fluorite-type PtSn2 (space group Fm-3m), (311) surface, 3.9 Å film; r²SCAN; work function 4.30 eV
ZnRu₂W (space group No. 225), (110) surface plane, 4.3 Å film; r²SCAN; work function 4.89 eV
RhZr₃N (space group No. 63), (110) surface plane, 12.5 Å film; r²SCAN; work function 3.29 eV
Cu₂Sb₂Se₅ (space group No. 12), freestanding sheet, 2 layers; rVV10; work function 5.56 eV
PdTiP (space group No. 62), (001) surface plane, 14.6 Å film; r²SCAN; work function 3.88 eV
Cu₂Ge (space group No. 129), (001) surface plane, 11.9 Å film; HISS (remark: doubtful); work function 4.74 eV
Co₅BSi₂ (space group No. 140), (101) surface plane, 5.8 Å film; r²SCAN; work function 4.58 eV
tricobalt boride (space group No. 62), (100) surface plane, 12.7 Å film; r2SCAN+rVV10; work function 4.59 eV
WIr, (110) film, about 8 Å thick ({100} on the underlying cubic axes), with Pt for the outermost Ir; LDA; work function 5.05 eV
GaCu₂NiSc₄ (space group No. 166), (112̄0) surface plane, 11.4 Å film; r2SCAN+rVV10; work function 3.72 eV
Fe₂CuS₃ (space group No. 62), (010) surface plane, 4.8 Å film; r²SCAN; work function 5.18 eV
NbMo4 (space group I4/m), (101) surface, 8.6 Å film; r²SCAN; work function 3.80 eV